monoclinic HfO2 (P21/c), Rh on Hf's site, net spin 0 μB at charge -1 and 1 μB at charge -2 by HISS (remark: such values missed their lab check) → vertical emission energy if radiative (electron capture at charge -1) 0.47 eV, vertical photoionization energy (electron release from charge -2) 3.46 eV